Calculated properties

gas-phase dissociative electron attachment e⁻ + CH2NHMe → NHMe⁻ + CH2, parent molecule: methylaminomethyl radical by PBE0-D3(BJ)//ωB97X-D3(BJ) (remark: not checked against measurements) → thermochemical onset at 0 K 3.95 eV
gas-phase reaction SiBr(CH3)3 → SiBr(CH3)2 + CH3 by rev-vdW-DF2//PBE0-D3(BJ) (remark: not checked against measurements) → Δ_rH(298 K) 366.2 kJ/mol
antiparallel bilayer of CdI2-type PbCl2 on InSe in AbbA AcB stacking, stacking notation starts at the bottom, capitals mark anions, common in-plane lattice imposed on the layers by r2SCAN+rVV10 (remark: not checked against measurements) → E − E(AbbA BaC) 77.08 meV per unit cell, distance from the top atomic plane of the lower layer to the bottom atomic plane of the upper layer 3.766 Å, electrostatic potential of the top vacuum region relative to the bottom one 18.2 mV
gas-phase dissociative electron attachment e⁻ + 4-MeC6H4NH2 → C7H7 (SMILES Cc1cc[c]cc1) + NH2⁻, parent molecule: 4-methylaniline by CCSD(T)//ωB97X-D3(BJ) (remark: not checked against measurements) → thermochemical onset at 0 K 3.68 eV
interstitial F at the coincidence interface of Si-terminated CoSi2(111) with N-terminated WC-type TaN(0001), one solute atom per 0.86 nm², matched at 7:12 surface cells, rotated by 10.9°, TaN strained by -2.2% and -2.2% by DFT-r2SCAN (remark: not checked against measurements; an idealized interface, with no sites tried inside the TaN; a lower structure may exist; the clean interface may be only metastable; the fracture surfaces are metastable; the conductor would break within itself first) → E_seg^FS, interstitial solute from bulk CoSi2 to the CoSi2 fracture surface (negative = bound) -4.40 eV
Si(110)/SiO2/HfO2 stack, O atom (bonded to 2 Si at 1.64 Å with an angle of 129°; 3.0 Å from the defect's centre; 1.5 Å into the amorphous SiO2 from the Si/SiO2 interface at the channel's upper face) at a Si dangling bond (backed by three Si, a centre of the Pb family) (charge 0; spin moment 1 μB; 0.9 Å into the Si from the Si/SiO2 interface at the channel's upper face) in a stack by PBEsol ΔSCF on HSE06 geometries (remark: atoms' shifts narrowly missed their lab check; one small model of the interface) → O 1s initial-state shift referenced to the same atom without the defect 0.22 eV, core-hole screening contribution to the O 1s shift with respect to the same atom in the absence of the defect -0.17 eV
SiI/C54-TiSi2(111) (Si-terminated, Si precoverage 17.6 nm⁻²), in-plane cell area 1.36 nm² by r2SCAN+rVV10//rev-vdW-DF2 (remark: the same calculation in rev-vdW-DF2 missed its lab check on clean surfaces; the surface itself rearranges; the layer rearranges into a lower form than its reference; the layer has a lower arrangement that the search missed; the search may have missed a lower arrangement of the layer) → energy of formation from SiH4(g), HI(g) and H2(g) -1.76 eV, change in adsorbate binding energy from the clean surface (positive = weakened, negative = strengthened) -0.74 eV
clean AlN(10-10) slab, Zr atom (bonded to 4 Cl, and to 2 N of the surface) of intact adsorbed ZrCl4, coverage = 1.08/nm2 by r2SCAN on r2SCAN+rVV10 geometries (remark: less sure, as electrons probably drifted into a level that the hole pulls down) → Bader charge of Zr with the core hole (hole charge included) 2.20 e, screening electrons gained by the adsorbate with the core hole (Bader count, which overstates charge transfer) 0.71